Simulation summary

Al₂AuMg₈ (Immm) by vdW-DF-cx => electronic DOS in a window of about ±0.4 eV centered on the Fermi energy 0.346 states/eV per atom